compound & space group & case & method & remark & result & experimental value \\
\hline
Ca2AlTaO6 & P21/c & (001) surface & r2SCAN & - & surface formation energy 1.47 J/m^2 & - \\
Zr2TcCo & Fm-3m & - & r2SCAN & - & bulk modulus B 158 GPa & - \\
PrAu2In4 & Pnma & (100) surface & r2SCAN & - & work function Φ 4.15 eV & - \\
monoclinic Y$_{2}$Al$_{2}$Sn$_{3}$ & No. 12 & - & r2SCAN, at 300 K with vibrations & - & r2SCAN volume at room temperature including vibrational effects 25.22 Å³/atom & - \\
wurtzite CoO & - & - & r2SCAN+U & - & bulk modulus B 144 GPa & CoO (rock salt, Fm-3m): bulk modulus 179.27 GPa (single crystal, 300 K, isothermal, Hill average, resonance) \\
cubic Cs$_{2}$HgAsI$_{6}$(111) surface & No. 225 & - & r2SCAN+rVV10 & - & E$_{vac}$ − E$_{VBM}$ 5.63 eV & - \\
Zr6C5 & C2/m & anion: C & r2SCAN & - & ΔE$_{rxn}$ for hydrolytic decomposition yielding CH$_{4}$ -2.68 eV per H₂O & - \\
LiSrBi & Pnma & carriers: holes & HSE06 & - & smallest principal hole effective mass in HSE06 without spin-orbit coupling 0.13 m_0; m$_{h}$* (HSE06, no SOC, heaviest direction) 0.80 m_0; assured valence-band density of states effective mass at the HSE06 level without spin–orbit interaction 0.36 m_0; non-SOC HSE06 hole complexity factor 1.6; assured hole Fermi surface complexity factor (HSE06, without SOC) 1.6; min[E$_{VB}$(k) − E_(VB−1)(k)] near the VBM (HSE06, SOC neglected) 0.11 eV & - \\
BaSi7P10 & P1 & - & a thermal average over PBEsol's bands (fitted to HSE06's) & - & HSE06 conductivity effective mass of electrons 0.379 m_0 & - \\
CuAl2-type Cr$_{2}$B & - & - & G₀W₀@r2SCAN & - & hot-electron lifetime at 2 eV (G0W0) 4.0 fs; λ$_{IMFP}$ of electrons at an energy of 2 eV (G0W0) 0.8 nm; λ$_{IMFP}$ of electrons at an energy of 5 eV (G0W0) 0.5 nm; G0W0 hole lifetime at 2 eV 5.6 fs; hole IMFP at 2 eV (G0W0) 1.5 nm & - \\
orthorhombic GaAsO$_{4}$ & No. 20 & - & r2SCANh & - & ΔH$_{f}$ -1.66 eV atom⁻¹ & GaAsO4 (P3121): formation enthalpy -240.6 kcal/mol (298 K) \\
orthorhombic TiTa$_{6}$Mo$_{5}$ & No. 65 & - & r2SCAN+rVV10 & - & elastic shear modulus 65 GPa; elastic modulus (E) 177 GPa & - \\
monoclinic MgCr$_{2}$S$_{4}$ & No. 12 & temperature: 300, grain: 50 & Boltzmann equation in the hybrid HSE06 & without scattering by spins & average lattice thermal conductivity at room temperature from the Boltzmann transport equation (HSE06) 10.38 W/mK; phonon thermal conductivity κ$_{ph}$ in the direction where it is lowest, from the Boltzmann equation with HSE06 at room temperature 4.78 W/mK; lattice thermal conductivity anisotropy ratio κ$_{max}$/κ$_{min}$ at room temperature (BTE, HSE06) 3.24; isotropically averaged κ$_{ph}$ for 50 nm grains at room temperature at the HSE06 level 6 W/mK & - \\
monoclinic ordered CuBSe$_{1.5}$S$_{0.5}$(30-1) surface & No. 5 & - & r2SCAN & - & surface formation energy 0.40 J/m^2 & - \\
3R-CaSi2 & R-3m & - & r2SCAN & - & ΔH$_{f}$ -0.43 eV atom⁻¹ & CaSi2 (C12, R-3m): formation enthalpy -151 kJ/mol (298 K) \\
Pd3Ag6Au2 & P-1 & (021) surface & r2SCAN & - & surface formation energy 1.08 J/m^2 & - \\